First-principles data

compound; symmetry; method; remark; net magnetization [μB per atom]
orthorhombic GaV4C2; Cmcm; r2SCAN meta-GGA; the magnetic order is undecided; 0.0
trigonal AlLiCs2F6; P-3m1; r2SCAN meta-GGA; -; 0.0
cubic SnCo3B; Pm-3m; r2SCAN meta-GGA; -; 0.6
monoclinic TlSeS; C2; r²SCAN+rVV10; -; 0.0
orthorhombic Zn2La3Ge2; Immm; r2SCAN meta-GGA; -; 0.0
rhombohedral ScAuS2; R-3m; r2SCAN meta-GGA; -; 0.0
monoclinic V2H (divanadium hydride); C2/m; r2SCAN meta-GGA; -; 0.0
rhombohedral Ti3Li5S8; R-3m; r2SCAN meta-GGA; the magnetic order is undecided; 0.1
cubic ZnMnGe; F-43m; r2SCAN meta-GGA; -; 1.2
tetragonal VHfH4; P4/mmm; r2SCAN meta-GGA; -; 0.3
D022 Ga3Hf; -; r2SCAN meta-GGA; -; 0.0
Li2CrF6; P21/c; r²SCAN+U; the magnetic order is undecided; 0.2